Simulation summary

Within r²SCAN+rVV10, the reaction SiMe3(NHSiMe3) → Si2C5H16N* + CH3* (SiMe3(NHSiMe3) = hexamethyldisilazane) on clean W(110) (1.13 nm² surface unit cell) (remark: not checked against measurements) is found to have an annealed-surface reaction energy, separated reactants to adsorbed products of -2.32 eV.
The reaction [C2H5S2]* + MoO2Cl2 → Cl* + [C2H5S2]MoO2Cl at a full inhibitor layer of 1,2-ethanedithiol (bound by ethanedithiol + OH* → C2H5S2* + H2O; 2.7 per nm²) on amorphous Al₂O₃ with 7.2 OH per 100 Å² of surface (1.11 nm² surface unit cell) was studied in r²SCAN+rVV10 (remark: not checked against measurements; one patch of a glass that a learned potential made; the separated products may be too high; the slab has a lower form), where its reaction energy from the separated reactants to the separated products equals -0.19 eV.
Within r²SCAN + Boltzmann transport with a constant mean free path, LaNiSn in Pnma (relaxed using the r2SCAN functional, b the shortest axis and a the longest) (remark: this method missed its lab check; the bands' parts of the mean Hall coefficient nearly cancel, so unequal scattering could change even its sign) is found to have a single-band carrier concentration at 295 K from the absolute value of the mean RH of 2.14 ×10²² cm⁻³ and a Hall-effect mobility at 295 K per nm of carrier mean free path of 1.29 cm²/(V s).
Within r²SCAN+rVV10 on rescaled r²SCAN geometries, He trapped at a vacancy of N in TiN in Fm-3m (remark: not checked against measurements) is found to have a log₁₀(N_vac/N_host) for a trapped He fraction of 0.5 at T = 100 °C of -23.1, a log₁₀(N_vac/N_host) for a trapped He fraction of 0.5 at T = 400 °C of -13.5 and a log₁₀(N_vac/N_host) for a trapped He fraction of 0.5 at T = 800 °C of -9.0.
Within HSE06, an Y_{Si} center in quartz (O₂Si) in P3₂21 (charge 0, spin 1/2, about C1 symmetry, nucleus: O with 1 Si at 1.58 Å and 1 Y at 2.07 Å, 2.83 Å from the atom with the most spin) is found to have a p-projected spin magnetization within the atom's PAW sphere of 0.023 electrons.
the elementary step CH₃CH(CH₃)NCHCH* → CH₃CH(CH₃)N* + C₂H₂* on NiSi(111) with mixed Ni/Si termination was studied in RPBE//rev-vdW-DF2 (remark: not checked against measurements), where its ΔE_rxn (species adsorbed separately) equals -0.02 eV.
Within r²SCAN ΔSCF on r²SCAN+rVV10 geometries, a surface Si atom (bonded to 3 Co and 2 Si, and to Cl and Ti of the adsorbate; 0.1 Å below the adsorbate-free surface's top heavy atom) beside reacted TiCl4 (split into Cl3Ti (on Co and Si) and Cl (on Co and Si)) on adsorbate-free CoSi₂(111) cut to expose an intact Si-Co-Si sandwich layer (adsorbed at a surface density of 0.91 × 10¹⁴ per cm²) (remark: its lab check passed, but had no case like this; other products may be lower) is found to have a binding energy of the Si 2p3/2 photoemission line (zero at the Fermi level, calibrated using one measured line) of 99.57 eV, a Si 2p3/2 BE shift from the substrate signal of 0.18 eV, a Si 2p3/2 CLS in the initial-state approximation, relative to the substrate peak of 0.18 eV and a Si 2p3/2 final-state shift vs. the substrate line of 0.00 eV.
the reaction Ni(CH2CHCH2)(Cp)* → Ni(cyclo[CCHCHCHCH])(CH2CHCH2)* + H* on Al/Ni-terminated NiAl(110) precovered with 12.8 Al per nm² (0.94 nm² surface supercell) was studied in RPBE//rev-vdW-DF2 (remark: the surface itself rearranges; an adsorbed state may be short-lived), where its reverse activation energy relative to the separately adsorbed products equals 1.70 eV.
The reaction O-H* + HfCp(NMe2)3 → O-Hf(C5H5)(NMe2)2* + HNMe2 (HfCp(NMe2)3 = (cyclopentadienyl)tris(dimethylamido)hafnium) at a full inhibitor layer of butyl(dimethylamino)dimethylsilane (bound by SiMe2(nBu)(NMe2) + H* → SiC6H15* + C2H7N; 2.5 per nm²) on amorphous HfO2 with 6.7 OH per nm² (1.19 nm² cell, gas at 10 Pa) was studied in transition-state theory on ωB97M-V//r²SCAN+rVV10 (remark: not checked against measurements; from a constrained structure, not a true saddle; one patch of a glass that a learned potential made; the final products' energy is unknown; with estimated vibrations), where its log10(net TOF / s⁻¹) at 150 °C, without competing reactions equals -72.4, its log10(net TOF / s⁻¹) at 250 °C, without competing reactions equals -60.0 and its log10(net TOF / s⁻¹) at 350 °C, without competing reactions equals -51.5.
Within r2SCAN, a Zn atom (bonded to 4 O; to 5 O without the defect; 3.86 Å from the defect) at interstitial H (charge -1; as H on metal; nearest metals Zn at 1.7 Å, Zn at 1.7 Å, Zn at 1.8 Å, In at 2.9 Å and Zn at 3.3 Å) in amorphous In-Ga-Zn oxide (In:Ga:Zn = 5:1:6) (remark: such values missed their lab check; a learned potential made the glass; usually not the lowest form at this charge; includes a lasting rearrangement of the glass) is found to have a ⁶⁷Zn quadrupole coupling constant (C_Q) of -16.3 MHz and a quadrupolar asymmetry of 0.47.
Within rev-vdW-DF2, P in place of one Mo atom 0.7 Å below the stepped Mo(321) surface (remark: this method missed its lab check on pure metals) is found to have a P-on-Mo defect formation energy E_f (chemical potentials: gas-phase PH₃ − 3/2 H₂ for P, elemental solid for Mo) of -1.96 eV and an energy of the impurity at this site relative to the same kind of site 4.0 Å deep (negative means more stable here) of -1.79 eV.
the gas-phase dissociative ionization e⁻ + W(CO)4(SMe2) → W(CO)3(SMe2)⁺ + CO + 2 e⁻ was studied in PBE0-D3(BJ)//ωB97X-D3(BJ) (remark: not checked against measurements), where its thermodynamic threshold energy at 0 K equals 9.27 eV.